First-principles data

Task: estimate the r²SCAN result for tetragonal Zr<sub>4</sub>PdGa [P4/mcc].
Answer: average Bader volume per Zr atom 19.3 Å³, average Bader volume per Pd atom 22.5 Å³ and average Bader volume per Ga atom 22.0 Å³

Task: estimate the r²SCAN result for orthorhombic AgAuZn<sub>5</sub> [Imma].
Answer: average Bader volume per Ag atom 19.6 Å³, average Bader volume per Au atom 20.9 Å³ and average Bader volume per Zn atom 14.3 Å³

Q: What does r²SCAN+rVV10 give for tetragonal AcTl<sub>2</sub>O [P4/nmm]?
A: The average Bader volume per Ac atom is 24.6 Å³, the average Bader volume per Tl atom is 32.1 Å³ and the average Bader volume per O atom is 14.8 Å³.

Task: estimate the r²SCAN+rVV10 result for triclinic MoSeS<sub>3</sub>Cl [P-1].
Answer: average Bader volume per Mo atom 12.0 Å³, average Bader volume per Se atom 23.6 Å³, average Bader volume per S atom 23.3 Å³ and average Bader volume per Cl atom 28.5 Å³

Task: estimate the r²SCAN+rVV10 result for trigonal Zr<sub>2</sub>PI<sub>2</sub> [P-3m1].
Answer: average Bader volume per Zr atom 14.8 Å³, average Bader volume per P atom 23.8 Å³ and average Bader volume per I atom 39.9 Å³

Q: What does r²SCAN give for Y8CoAu2 [C2/m]?
A: The average Bader volume per Y atom is 21.2 Å³, the average Bader volume per Co atom is 40.6 Å³ and the average Bader volume per Au atom is 41.9 Å³.

Task: estimate the r²SCAN result for tetragonal YMgSn [I4/mmm].
Answer: average Bader volume per Y atom 18.4 Å³, average Bader volume per Mg atom 10.8 Å³ and average Bader volume per Sn atom 47.3 Å³

Task: estimate the r²SCAN result for tetragonal CeMnSi [P4/nmm].
Answer: average Bader volume per Ce atom 24.2 Å³, average Bader volume per Mn atom 14.0 Å³ and average Bader volume per Si atom 24.8 Å³

Q: What does r²SCAN give for cubic Er<sub>3</sub>Os<sub>4</sub>Ge<sub>13</sub> [Pm-3n]?
A: The average Bader volume per Er atom is 15.5 Å³, the average Bader volume per Os atom is 20.4 Å³ and the average Bader volume per Ge atom is 18.1 Å³.

Q: What does r²SCAN give for trigonal SrIrSbO<sub>6</sub> [P-31c]?
A: The average Bader volume per Sr atom is 17.9 Å³, the average Bader volume per Ir atom is 11.6 Å³, the average Bader volume per Sb atom is 9.3 Å³ and the average Bader volume per O atom is 15.1 Å³.

Task: estimate the r²SCAN result for rhombohedral CaRhIr<sub>2</sub>Al<sub>4</sub> [R-3m].
Answer: average Bader volume per Ca atom 14.3 Å³, average Bader volume per Rh atom 20.2 Å³, average Bader volume per Ir atom 34.1 Å³ and average Bader volume per Al atom 7.7 Å³

Q: What does r²SCAN+rVV10 give for tetragonal KNaIn<sub>2</sub>Br<sub>8</sub> [I-4m2]?
A: The average Bader volume per K atom is 20.9 Å³, the average Bader volume per Na atom is 11.0 Å³, the average Bader volume per In atom is 19.2 Å³ and the average Bader volume per Br atom is 43.6 Å³.

Q: What does r²SCAN give for tetragonal LaCoPdSi<sub>2</sub> [I-4m2]?
A: The average Bader volume per La atom is 20.3 Å³, the average Bader volume per Co atom is 14.2 Å³, the average Bader volume per Pd atom is 19.2 Å³ and the average Bader volume per Si atom is 16.7 Å³.

Q: What does r²SCAN give for orthorhombic Zr<sub>4</sub>C<sub>2</sub>P [Cmcm]?
A: The average Bader volume per Zr atom is 14.2 Å³, the average Bader volume per C atom is 15.2 Å³ and the average Bader volume per P atom is 23.7 Å³.

Task: estimate the r²SCAN result for orthorhombic Ca<sub>2</sub>VN<sub>3</sub> [Cmc2<sub>1</sub>].
Answer: average Bader volume per Ca atom 13.2 Å³, average Bader volume per V atom 8.1 Å³ and average Bader volume per N atom 18.6 Å³

Q: What does r²SCAN give for La2Ni2SbAs [P-6m2]?
A: The average Bader volume per La atom is 22.2 Å³, the average Bader volume per Ni atom is 17.6 Å³, the average Bader volume per Sb atom is 28.8 Å³ and the average Bader volume per As atom is 25.1 Å³.

Task: estimate the r²SCAN+rVV10 result for Cs2PdTeS [Imm2].
Answer: average Bader volume per Cs atom 36.8 Å³, average Bader volume per Pd atom 23.4 Å³, average Bader volume per Te atom 39.4 Å³ and average Bader volume per S atom 29.8 Å³

Task: estimate the r²SCAN result for KTlO2 [R-3m].
Answer: average Bader volume per K atom 17.9 Å³, average Bader volume per Tl atom 16.4 Å³ and average Bader volume per O atom 14.3 Å³

Q: What does r²SCAN give for tetragonal CaNi<sub>4</sub>P<sub>2</sub> [P4<sub>2</sub>/mnm]?
A: The average Bader volume per Ca atom is 11.3 Å³, the average Bader volume per Ni atom is 11.5 Å³ and the average Bader volume per P atom is 15.8 Å³.

Q: What does r²SCAN+rVV10 give for monoclinic K<sub>3</sub>LaSb<sub>2</sub>Te<sub>6</sub> [C2/m]?
A: The average Bader volume per K atom is 22.8 Å³, the average Bader volume per La atom is 23.9 Å³, the average Bader volume per Sb atom is 25.5 Å³ and the average Bader volume per Te atom is 48.7 Å³.

Task: estimate the r²SCAN+rVV10 result for triclinic GaSe<sub>2</sub> [P1].
Answer: average Bader volume per Ga atom 13.8 Å³ and average Bader volume per Se atom 31.1 Å³

Task: estimate the r²SCAN result for hexagonal Sc<sub>3</sub>RhGa<sub>5</sub> [P-62m].
Answer: average Bader volume per Sc atom 11.7 Å³, average Bader volume per Rh atom 21.8 Å³ and average Bader volume per Ga atom 19.7 Å³

Task: estimate the r²SCAN result for monoclinic BaSr<sub>2</sub>OsO<sub>6</sub>(O<sub>2</sub>) [P2/m].
Answer: average Bader volume per Ba atom 23.0 Å³, average Bader volume per Sr atom 15.5 Å³, average Bader volume per Os atom 8.7 Å³ and average Bader volume per O atom 12.9 Å³

Task: estimate the r²SCAN result for kyawthuite (BiSbO4) [C2/c].
Answer: average Bader volume per Bi atom 18.3 Å³, average Bader volume per Sb atom 8.9 Å³ and average Bader volume per O atom 12.9 Å³

Q: What does r²SCAN give for hexagonal VRhGa [P-62m]?
A: The average Bader volume per V atom is 10.4 Å³, the average Bader volume per Rh atom is 17.8 Å³ and the average Bader volume per Ga atom is 13.5 Å³.

Task: estimate the r²SCAN result for orthorhombic Ta<sub>3</sub>O<sub>8</sub> [Pmma].
Answer: average Bader volume per Ta atom 9.1 Å³ and average Bader volume per O atom 14.8 Å³

Task: estimate the r²SCAN result for orthorhombic Ca<sub>6</sub>Ni<sub>2</sub>Sn [Immm].
Answer: average Bader volume per Ca atom 17.9 Å³, average Bader volume per Ni atom 34.4 Å³ and average Bader volume per Sn atom 59.8 Å³

Q: What does r²SCAN give for rhombohedral Mo<sub>3</sub>S<sub>3</sub>I [R-3]?
A: The average Bader volume per Mo atom is 13.5 Å³, the average Bader volume per S atom is 23.5 Å³ and the average Bader volume per I atom is 35.1 Å³.

Task: estimate the r²SCAN result for monoclinic Ba<sub>2</sub>Sr<sub>4</sub>Ca<sub>3</sub> [C2/m].
Answer: average Bader volume per Ba atom 49.5 Å³, average Bader volume per Sr atom 42.3 Å³ and average Bader volume per Ca atom 70.8 Å³

Q: What does r²SCAN+rVV10 give for 1T-RhTe<sub>2</sub> [P-3m1]?
A: The average Bader volume per Rh atom is 17.7 Å³ and the average Bader volume per Te atom is 27.1 Å³.

Q: What does r²SCAN give for tetragonal Ca<sub>2</sub>Rh<sub>3</sub>AuSn<sub>4</sub> [P-4m2]?
A: The average Bader volume per Ca atom is 14.9 Å³, the average Bader volume per Rh atom is 24.5 Å³, the average Bader volume per Au atom is 25.6 Å³ and the average Bader volume per Sn atom is 22.7 Å³.

Task: estimate the r²SCAN result for orthorhombic SrAuGa<sub>2</sub>Sn [Imm2].
Answer: average Bader volume per Sr atom 19.7 Å³, average Bader volume per Au atom 28.6 Å³, average Bader volume per Ga atom 20.9 Å³ and average Bader volume per Sn atom 25.7 Å³